DFT results

Formula, System, Theory, Remark, "Monolayer thickness (from the uncoated surface's top atom to the molecules', not counting H) [Å]"
uncoated NiAl(110) substrate, "ordered monolayer of the carboxylic acid C7H5F9O2 (R-COOH → RCOO* + ½ H2, R = 1H,1H,2H,2H-perfluorohexyl), 2.47 molecules per nm², 2 per cell", rev-vdW-DF2, this kind of calculation missed its lab check, 8.5
clean Rh(111), "ordered monolayer of the alkyne C10H18 (R-C≡CH → RCC* + ½ H2, R = octyl), 4.6 molecules per nm², 2 per cell", rev-vdW-DF2, this kind of calculation missed its lab check, 10.2
"bare tetragonal SrTiO3(001), TiO2-ended", "ordered monolayer of the sulfonic acid C18H38O3S (R-SO3H → RSO3* + H*, R = octadecyl, H* on a surface anion), 3.3 molecules per nm², 1 per cell", rev-vdW-DF2, this kind of calculation missed its lab check, 16.1
clean Pt(111), "ordered monolayer of the carboxylic acid C7HF5O2 (R-COOH → RCOO* + ½ H2, R = pentafluorophenyl), 3.75 molecules per nm², 2 per cell", rev-vdW-DF2, this kind of calculation missed its lab check, 8.3
uncoated ZrN(100) substrate, "ordered monolayer of the thiol C6H6S (R-SH → RS* + ½ H2, R = phenyl), 3.82 molecules per nm², 2 per cell", rev-vdW-DF2, this kind of calculation missed its lab check, 5.3
uncovered (110) surface of SnO2 with the rutile structure, "ordered monolayer of the amine C18H39N (R-NH2 → RNH2*, R = octadecyl), 2.33 molecules per nm², 1 per cell", rev-vdW-DF2, this kind of calculation missed its lab check; sensitive to the slab's thickness, 10.0
"4H-SiC(0001), with one OH on each top Si atom", "ordered monolayer of the aminosilane C16H37NSi (O-H* + R-SiMe2(NMe2) → O-SiMe2R* + HNMe2, R = dodecyl), 3.05 molecules per nm², 1 per cell", rev-vdW-DF2, this kind of calculation missed its lab check; on the hexagonally stacked one of this polytype's two terraces; the reference surface relaxed to a lower form, 12.3
uncoated RuAl(110) substrate, "ordered monolayer of the alcohol C10H5F17O (R-OH → RO* + ½ H2, R = 1H,1H,2H,2H-perfluorodecyl), 3.19 molecules per nm², 2 per cell", rev-vdW-DF2, this kind of calculation missed its lab check; r2SCAN+rVV10's magnetism here may be an artefact, 12.7